{"formula": "a-InGaZnO (In:Ga:Zn = 5:1:6)", "case": "In atom (bonded to 5 O at 2.06 to 2.23 Å), defect-free, melt-quenched sample 7", "xc": "DFT (r2SCAN)", "remark": "such values missed their lab check, which had only other elements; a learned potential made the glass", "quadrupole coupling C_Q of ¹¹⁵In [MHz]": -143, "field-gradient asymmetry η": 0.59}
{"formula": "amorphous oxide of In and Zn in the atomic ratio 2:1", "case": "In atom (bonded to 6 O at 2.10 to 2.28 Å), defect-free, melt-quenched sample 4", "xc": "HSE06 on r2SCAN geometries", "remark": "such values missed their lab check, which had only other elements; a learned potential made the glass", "quadrupole coupling C_Q of ¹¹⁵In [MHz]": -173}
{"formula": "amorphous In-Ga-Zn oxide (In:Ga:Zn = 2:1:3)", "case": "In atom (bonded to 5 O at 2.10 to 2.28 Å), defect-free, quenched sample 4", "xc": "HSE06 on r2SCAN geometries", "remark": "such values missed their lab check, which had only other elements; a learned potential made the glass", "quadrupole coupling C_Q of ¹¹⁵In [MHz]": 269}
{"formula": "amorphous In-Ga-Zn oxide (In:Ga:Zn = 3:1:1)", "case": "In atom (neighbours O at 2.04, 2.16, 2.39 and 2.51 Å; H at 1.73 Å; nearest metal In at 3.19 Å; 1.73 Å from the defect) at an O vacancy holding one H (charge -1; as H on metal; the missing O was bonded to 2 In and 1 Ga; nearest metals In at 2.0 Å, Ga at 2.2 Å, In at 2.3 Å, In at 3.4 Å and Ga at 3.6 Å)", "xc": "HSE06 on r2SCAN geometries", "remark": "such values missed their lab check, which had only other elements; a learned potential made the glass; metals trap two of the electrons, and in HSE06 such forms are almost never as stable as charge +1", "quadrupole coupling C_Q of ¹¹⁵In [MHz]": 459, "field-gradient asymmetry η": 0.89}
{"formula": "amorphous oxide of In and Zn in the atomic ratio 5:1", "case": "In atom (bonded to 5 O; 3.96 Å from the defect) at interstitial H (charge -1; as H on metal; nearest metals In at 1.7 Å, In at 2.5 Å, In at 3.1 Å, In at 3.3 Å and In at 3.4 Å)", "xc": "HSE06 on r2SCAN geometries", "remark": "such values missed their lab check, which had only other elements; a learned potential made the glass; usually not the lowest form at this charge; includes a lasting rearrangement of the glass", "quadrupole coupling C_Q of ¹¹⁵In [MHz]": 282}
{"formula": "a-InGaZnO (In:Ga:Zn = 10:1:1)", "case": "In atom (bonded to 6 O; 2.64 Å from the defect) at interstitial H (charge +1; as a hydroxyl; nearest metals In at 2.4 Å, In at 2.6 Å, In at 2.7 Å, In at 2.8 Å and In at 3.1 Å)", "xc": "HSE06 on r2SCAN geometries", "remark": "such values missed their lab check, which had only other elements; a learned potential made the glass", "quadrupole coupling C_Q of ¹¹⁵In [MHz]": 192}
{"formula": "amorphous In-Ga-Zn oxide (In:Ga:Zn = 2:3:1)", "case": "In atom (bonded to 6 O; 3.58 Å from the defect) at interstitial H (charge +1; as a hydroxyl; nearest metals Ga at 2.4 Å, Ga at 2.5 Å, Ga at 3.2 Å, Ga at 3.2 Å and In at 3.5 Å)", "xc": "DFT (r2SCAN)", "remark": "such values missed their lab check, which had only other elements; a learned potential made the glass; includes a lasting rearrangement of the glass", "quadrupole coupling C_Q of ¹¹⁵In [MHz]": -268, "field-gradient asymmetry η": 0.62}
{"formula": "amorphous In-Ga-Zn oxide (In:Ga:Zn = 5:1:3)", "case": "In atom (bonded to 5 O at 2.04 to 2.26 Å), defect-free, quenched sample 5", "xc": "HSE06 on r2SCAN geometries", "remark": "such values missed their lab check, which had only other elements; a learned potential made the glass", "quadrupole coupling C_Q of ¹¹⁵In [MHz]": 357}
{"formula": "a-InGaZnO (In:Ga:Zn = 3:2:1)", "case": "In atom (bonded to 5 O at 2.08 to 2.20 Å), defect-free, melt-quenched sample 3", "xc": "HSE06 on r2SCAN geometries", "remark": "such values missed their lab check, which had only other elements; a learned potential made the glass", "quadrupole coupling C_Q of ¹¹⁵In [MHz]": 234}
{"formula": "amorphous In2O3", "case": "In atom (bonded to 5 O; to 6 O without the defect; 2.34 Å from the defect) at interstitial H (charge -1; as a hydroxyl; nearest metals In at 2.3 Å, In at 2.6 Å, In at 2.7 Å, In at 2.9 Å and In at 3.0 Å)", "xc": "LAK on r2SCAN geometries", "remark": "such values missed their lab check, which had only other elements; a learned potential made the glass; metals trap two of the electrons, and in HSE06 such forms are almost never as stable as charge +1; includes a lasting rearrangement of the glass; the sign means little, as η is near 1", "quadrupole coupling C_Q of ¹¹⁵In [MHz]": 157}
{"formula": "a-InGaZnO (In:Ga:Zn = 1:3:6)", "case": "In atom (bonded to 5 O; to 6 O without the defect; 2.43 Å from the defect) at an O vacancy (charge +2; the missing O was bonded to 3 In and 1 Zn; nearest metals Zn at 2.4 Å, In at 2.4 Å, In at 2.5 Å, In at 2.7 Å and In at 2.9 Å)", "xc": "LAK on r2SCAN geometries", "remark": "such values missed their lab check, which had only other elements; a learned potential made the glass; includes a lasting rearrangement of the glass", "quadrupole coupling C_Q of ¹¹⁵In [MHz]": 230}
{"formula": "amorphous In-Ga oxide (In:Ga = 2:1)", "case": "In atom (bonded to 6 O at 2.11 to 2.28 Å), defect-free, quenched sample 5", "xc": "DFT (r2SCAN)", "remark": "such values missed their lab check, which had only other elements; a learned potential made the glass", "quadrupole coupling C_Q of ¹¹⁵In [MHz]": 171, "field-gradient asymmetry η": 0.79}